PtSeS in P3m1
functional: optB88-vdW
remark: doubtful: it includes the strain energy of another functional's geometry
enthalpy of mixing ΔH<sub>mix</sub> from the P-3m1 end members PtS<sub>2</sub> and PtSe<sub>2</sub>: 11.40 meV per atom